Calculated properties

A neutral Ga antisite on the Sb site (next to 2 Al and 2 Ga) in ordered Ga0.75Al0.25Sb in C2221, orthorhombic (32-atom cell, from the pure elements) was studied in r2SCAN meta-GGA, where its formation energy E_f equals 1.8 eV.